Computed values

When Pu2Tl3NaSe6 (C2/m) is calculated with r²SCAN+rVV10 shifted to the HSE06 gap, the index of refraction at 589 nm along a principal axis tilted 36° from b is 2.46, the refractive index at 42° from [001] at a wavelength of 589 nm is 2.79 and the refractive index n at 39° from [100] (λ = 589 nm) is 3.00.

When La3O7As (C2/m) is calculated with r²SCAN shifted to the HSE06 gap, the RI at 589 nm (along b) is 1.87, the refractive index at 53° from [001] at a wavelength of 589 nm is 1.90 and the refractive index n at 34° from [100] (λ = 589 nm) is 1.90.